Simulation summary

Compound, Symmetry, Theory, Result
Sc₆ThHf₇N₁₄ (31̄2̄4) surface, R3̄, r2SCAN meta-GGA, work function Φ 1.78 eV
CsNb₃₀C₁₅O₆, P3̄1m, r2SCAN meta-GGA, formation energy from the elements -0.99 eV atom⁻¹